First-principles data

| Formula | Symmetry | System | Method | Remark | Result |
|---|---|---|---|---|---|
| Zn5S2SeTe2 | R3m | - | Stillinger-Weber (force field) | - | Hill-averaged shear modulus G_H 35.39 GPa; VRH Young's modulus 94.49 GPa; C11 169.2 GPa; C12 84.65 GPa; C13 61.44 GPa; C33 123.9 GPa |
| SrCuAs(11-20) | P6_3/mmc | d_slab = 4.2 Å | GGA-PBEsol | - | calculated direct gap E_g,dir 0.907 eV |
| Nb5VW4 | P4/mmm | - | GGA-PBEsol | - | electronic density of states near the Fermi level (within about 0.2 eV) 0.840 states/eV per atom |
| UPd2S4 | C2/c | neutral S-on-Pd antisite, 28-atom cell | PBEsol+SOC | doubtful: the moment doesn't fit the electron count, so bands are partly filled on this k-mesh | cell spin magnetic moment 6.407 Bohr magnetons; maximum site-projected spin moment 1.485 Bohr magnetons; magnitude of the largest atomic orbital magnetic moment 2.230 Bohr magnetons |